formula & space group & system & theory & result \\
\hline
Ta2Mo2CN & Pm & - & PBEsol+DMFT & largest persistent d-electron local moment in the paramagnet 0.060 μ_B; max. instantaneous d moment 1.764 μ_B; quasiparticle mass renormalization 1.074 \\
1T-MoTe2 & P-3m1 & on the lattice of VTe2 & PBEsol+DMFT & largest persistent d-electron local moment in the paramagnet 0.430 μ_B; max. instantaneous d moment 1.947 μ_B; quasiparticle mass renormalization 1.352 \\
C40 VSi2 & - & - & PBEsol+DMFT & largest persistent d-electron local moment in the paramagnet 0.229 μ_B; max. instantaneous d moment 1.832 μ_B; quasiparticle mass renormalization 1.221 \\
TiSi3C4 & Pmm2 & - & PBEsol+DMFT & largest persistent d-electron local moment in the paramagnet 0.000 μ_B; max. instantaneous d moment 1.429 μ_B \\